Calculated properties

| formula | space group | case | functional | remark | result |
|---|---|---|---|---|---|
| 4H-SiC | P63mc | Mg on Si's site, on the quasi-cubic site of Si, net spin 1 μB at charge -1 and 0 μB at charge -2 | HISS | this method missed its lab check | transition level above valence band (-1/-2) 1.42 eV; transition level below conduction band (-1/-2) 2.26 eV |
| polar orthorhombic HfO2 | Pca2_1 | gold substitutional on hafnium (AuHf) | DD-RSH-CAM | spin-orbit coupling matters here, and is left out; less sure for a partly filled d or f shell | transition level above valence band (-2/-3) 4.24 eV; transition level below conduction band (-2/-3) 2.86 eV |
| Zr_W–V_Se complex in free-standing monolayer 2H-WSe2 | - | - | DFT-HSE06 | such values missed their lab check | transition level above valence band (+1/0) -0.16 eV; transition level below conduction band (+1/0) 2.23 eV; transition level relative to the vacuum level (+1/0) -5.63 eV; transition level above valence band (0/-1) 0.64 eV; transition level below conduction band (0/-1) 1.44 eV; transition level relative to the vacuum level (0/-1) -4.84 eV |
| baddeleyite (ZrO2) | - | tellurium substitutional on oxygen (TeO), on O bonded to 4 Zr at 2.21 Å on average, magnetization 1 μB per cell at charge +5 and 0 μB per cell at charge +4, not the lowest-energy form at charge +5 | DD-r2SCAN | it has rearranged away from the named sites; one charge is never the lowest (negative U); an unsure charge correction | transition level above valence band (+5/+4) 1.20 eV; transition level below conduction band (+5/+4) 4.81 eV |
| beta-Si3N4 | P63/m | C on N's site next to interstitial H, in its lowest form at each charge | DFT-r2SCAN | the pair may not be bound; its two charges lie on unlike sites or axes; one charge would lose its carrier to a band; not checked against measurements | transition level above valence band (+2/0) -0.61 eV; pressure coefficient of the transition level's height above the valence band (+2/0) -1 meV/GPa; pressure coefficient of the transition level's depth below the conduction band (+2/0) 15 meV/GPa |
| Si2ON2 | Cmc2_1 | phosphorus interstitial (P_{i}) | DFT-HSE06 | a lower state may be missing; the host's gap may be too narrow; this method missed its lab check | transition level above valence band (0/-1) 3.37 eV; transition level below conduction band (0/-1) 3.22 eV; transition level above valence band (-1/-3) 5.51 eV; transition level below conduction band (-1/-3) 1.08 eV |
| substitutional N at the O site in low-density amorphous InGaZnO4 (ρ = 5.53 g/cm³) | - | fourfold-coordinated O site, originally 1.82 Å from Zn, 1.90 Å from Ga, 2.21 and 2.49 Å from two In | DFT-HSE06 | a learned potential made the glass; not checked against measurements, and a related check on crystals missed; one site in one model | transition level above valence band (+1/-1) 0.92 eV |